{"formula": "Cr₂FeLi₃O₆", "sg": "C2/m", "xc": "DFT-r2SCAN", "bulk modulus K [GPa]": 136}
{"formula": "Cu₃Ta", "sg": "Pm3̄m", "xc": "DFT-r2SCAN", "formation energy [eV/atom]": 0.37}
{"formula": "CoCs₂O₃", "sg": "Cmce", "xc": "r2SCAN+U, for its lowest face", "E_surf [J/m²]": 0.14, "ionization potential of the surface [eV]": 3.31}
{"formula": "YZr4N4", "sg": "Cm", "xc": "r2SCAN+rVV10", "crystal density [g/cm3]": 6.77, "E_coh [eV/atom]": 7.06, "total DOS at the Fermi energy [per eV per atom]": 0.341}
{"formula": "RuTi₂Pb₂₇O₃₃", "sg": "P1", "xc": "r2SCAN+rVV10", "average volume per atom [Å³ per atom]": 18.2}
{"formula": "AlLaCaO₄", "sg": "I4mm", "case": "(110) surface", "xc": "band alignment in G0W0 (on r2SCAN's bands)", "remark": "about 1.3 eV less on a face of like energy", "limiting overpotential available for splitting neutral water at the most stable facet from one-shot GW [eV]": 2.06}
{"formula": "AlTeI", "sg": "Pnma", "xc": "DFT-HSE06", "calculated smallest direct gap [eV]": 3.08, "calculated band gap with SOC [eV]": 2.86, "crystal density [g/cm3]": 3.92, "energy above the convex hull of competing phases [meV per atom]": -21}
{"formula": "defect chalcopyrite Hg2SnSe4", "sg": "I-4", "xc": "a search for surface states (r2SCAN)", "calculated band gap narrowing due to unoccupied surface states [eV]": 0.00, "calculated energy by which filled surface states extend into the bandgap [eV]": 0.08, "calculated total extent of surface states into the band gap [eV]": 0.08}
{"formula": "fergusonite YNbO4", "sg": "C2/c", "case": "element: O", "xc": "r2SCAN, initial state alone", "mean O 1s core-electron binding energy (CEBE) neglecting final-state effects [eV]": 526.40, "maximum O 1s BE difference between sites (initial-state estimate) [eV]": 0.03}
{"formula": "ScAuRa₂O₄", "sg": "P4/mmm", "case": "(101) surface", "xc": "DFT-r2SCAN", "surface energy σ [J/m²]": 0.88}
{"formula": "M'-yttrium orthotantalate", "sg": "P2/c", "xc": "r2SCAN (on a learned potential's structures, which DFT didn't relax again where its forces were small, with any size correction from that potential's own relaxations)", "remark": "here with no correction for the supercell's size", "3D percolation barrier for vacancy-mediated O migration [eV]": 2.17}
{"formula": "Pd₂CaP₂", "sg": "I4/mmm", "case": "(103) surface", "xc": "r2SCAN+rVV10", "work function φ [eV]": 3.98}
{"formula": "Ta₃O₂", "sg": "Aem2", "xc": "DFT-HSE06", "crystal density [g/cm3]": 13.46, "energy above the convex hull of competing phases [meV per atom]": 68}
{"formula": "Y2MnSbO7", "sg": "Imma", "case": "(011) surface", "xc": "DFT-r2SCAN", "remark": "may be polar", "surface energy σ [J/m²]": 0.95}
{"formula": "Gd2Co7-type Ni₇La₂", "case": "(0001) surface", "xc": "DFT-r2SCAN", "r²SCAN adsorption energy of H₂O [eV]": -0.74, "r²SCAN adsorption energy of NH₃ [eV]": -0.71, "E_ads(H₂O) − E_ads(NH₃) (r2SCAN) [eV]": -0.029}
{"formula": "Sn₃Zr₅C", "sg": "P6₃/mcm", "xc": "DFT-r2SCAN", "formation energy [eV/atom]": -0.77}
{"formula": "MgBa₄Si₂N₆", "sg": "Fddd", "xc": "DFT-HSE06", "magnetic moment per atom [μB/atom]": 0.00}
{"formula": "RhMg₂Ce", "sg": "Cmcm", "case": "(111) surface", "xc": "DFT-r2SCAN", "surface energy σ [J/m²]": 1.21}
{"formula": "Zr4Cu3", "sg": "I4/mmm", "case": "(110) surface", "xc": "DFT-r2SCAN", "remark": "on (110), O next to Zr, H to Cu and Zr", "E_a(H₂O* dissociation, r2SCAN) [eV]": 0.11, "E_TS for H₂O dissociation in r2SCAN [eV]": -0.989}
{"formula": "ZnLa₂O₄", "sg": "P4₂/ncm", "xc": "DD-r2SCANH with spin-orbit coupling", "lowest direct band-to-band transition energy minus band gap in DD-r2SCANH [eV]": 0.00}
{"formula": "SrCd2P2", "sg": "P-3m1", "xc": "HSE06 with spin-orbit coupling where it matters, averaged at 300 K, over all directions", "average hole effective mass (HSE06) [m_0]": 0.47}
{"formula": "Nb4CuSi", "sg": "P4/mcc", "case": "(211) surface", "xc": "DFT-r2SCAN", "surface energy σ [J/m²]": 2.38}
{"formula": "scheelite scandium orthovanadate", "case": "Ti incorporated on the vanadium sublattice", "xc": "r2SCAN, against HSE06's band edges", "donor ionization energy ΔE_D from the conduction band edge [eV]": 2.96, "acceptor level above the VBM [eV]": 1.02, "depth of the defect's deepest level from the nearer band edge [eV]": 1.02}
{"formula": "GeSi₂O₆", "sg": "Ibam", "xc": "DFT-r2SCAN", "calculated bandgap energy [eV]": 5.43}